First-principles data

With r²SCAN, we obtain for tetragonal Co9MnTa2 (P4/mmm) a bulk resistivity times mean free path along the axis where the product is largest of 23.0 ×10⁻¹⁶ Ω m² and a current spin polarization of 1 %.